compound & case & theory & remark & net Ir growth per cycle (200 °C) [atoms/nm²] \\
\hline
Ir(acac)3-based thermal ALD of iridium on iridium (111) with H2O as the reactant gas & doses: 10 Pa for 2 s then 100 Pa for 10 s, with 5 s purges, acac: acetylacetonate & a mean-field microkinetic model on optB88-vdW//rev-vdW-DF2 (worse than guessing on published processes) & this model missed its lab check; the model has no sink for the precursor's carbon, so any that stays limits growth; self-limited growth, with solid C favoured & 0.77 \\